{"compound": "Sr2Cl", "space_group": "P-3m1, #164", "method": "r²SCAN", "maximum on-site magnetic moment [Bohr magnetons]": 0.12, "magnetization [T]": 0.10, "Fermi-level spin polarization magnitude [%]": 67, "energy by which FM order is favored over the best competing order [meV per magnetic atom]": 125.1}